Calculated properties

Formula & System & Method & Remark & Length of the O–Si bond [Å] & O–B bond length to the adsorbate [Å] \\
\hline
(101) face of alpha-cristobalite SiO$_2$ carrying 4.9 hydroxyls per square nanometre as single silanols & surface O atom (bonded to Si, and to B of the adsorbate; 0.3 Å below the adsorbate-free surface's top heavy atom) beside the adsorbed product of the step O-H* + BBr3 → O-BBr2* + HBr, 0.61 nm⁻² coverage & r2SCAN+rVV10 & the product may have lower forms & 1.64 & 1.33 \\